Simulation summary

Calculations on the V-Cu-Ag compound V10CuAg in C2/m, no. 12 with PBEsol yield a bulk modulus B of 188 GPa.